Simulation summary

F_O in amorphous In-Ga oxide (In:Ga = 1:2), at an O site originally bonded to Ga at 1.83 Å, In at 2.06 Å, In at 2.15 Å
functional: r²SCAN
remark: a learned potential made the glass; not checked against measurements; one site in one model; one of its charges may have a lower form; it settled at another place or with other bonds; includes a lasting rearrangement of the glass
(1-/1+) transition level below the conduction band: -0.53 eV

F_O in amorphous Ga-Zn oxide (Ga:Zn = 5:1), at an O site originally bonded to Ga at 1.85 Å, Ga at 1.85 Å, Ga at 1.89 Å
functional: HSE06 (relaxed in HSE06)
remark: a learned potential made the glass; not checked against measurements; one site in one model; one of its charges may have a lower form; the ion has left its site, so it's more like an interstitial near a neutral vacancy; it settled at another place or with other bonds
(1-/1+) transition level below the conduction band: 0.16 eV

O vacancy in amorphous In–Ga–Zn–O with a cation ratio In:Ga:Zn of 3:1:1, mean over 3 sites with 2 In + 1 Ga around the O site
functional: HSE
remark: a learned potential made the glass; not checked against measurements; the RPA puts such levels lower in energy; some of its traps are shallow in r2SCAN, and may ionise in a larger cell; leaves out sites that trap nothing; at some sites another trap is over 1 eV lower
trap depth below E$_{C}$ of the (+2/0) level, after any downhill migration hop in each charge state: -0.14 eV

an O vacancy holding one H in amorphous In-Si-Zn oxide (In:Si:Zn = 3:1:2), mean over sites
functional: HSE
remark: a learned potential made the glass; not checked against measurements; the RPA puts such levels lower in energy; some of its traps are shallow in r2SCAN, and may ionise in a larger cell; at some sites another trap is over 1 eV lower
(1-/1+) transition level below the conduction band: -0.61 eV
trap depth below E$_{C}$ of the (+1/-1) level, after any downhill migration hop in each charge state: -0.78 eV

F_O in amorphous Ga-Zn oxide (Ga:Zn = 1:5), at an O site originally bonded to Ga at 1.87 Å, Zn at 2.02 Å, Zn at 2.03 Å, Zn at 2.12 Å
functional: HISS
remark: a learned potential made the glass; not checked against measurements; one site in one model; one of its charges may have a lower form; the ion has left its site, so it's more like an interstitial near a neutral vacancy; includes a lasting rearrangement of the glass
(1-/1+) transition level below the conduction band: -0.35 eV

H_i in a-Sn-Zn-O (Sn:Zn = 1:2), 154-atom sample no. 6
functional: HSE06 (relaxed in HSE06)
remark: a learned potential made the glass; not checked against measurements; the RPA puts such levels lower in energy
thermodynamic transition level (+1/-1) below E$_{C}$ (most favorable site per charge state, only hydride configurations at q = -1): -0.70 eV
depth of the thermodynamic transition level ε(+1/-1) below the CBM, using the most stable site for each charge: -0.47 eV

H_i in a-Sn-Zn-O (Sn:Zn = 1:1), 155-atom sample no. 6
functional: DD-PBE0
remark: a learned potential made the glass; not checked against measurements
thermodynamic transition level (+1/-1) below E$_{C}$ (most favorable site per charge state, only hydride configurations at q = -1): -0.75 eV
depth of the thermodynamic transition level ε(+1/-1) below the CBM, using the most stable site for each charge: -0.64 eV

H_i in a-In-Si-O (In:Si = 5:1), mean over samples
functional: r²SCAN
remark: a learned potential made the glass; not checked against measurements; the RPA puts such levels lower in energy
thermodynamic transition level (+1/-1) below E$_{C}$ (most favorable site per charge state, only hydride configurations at q = -1): -1.13 eV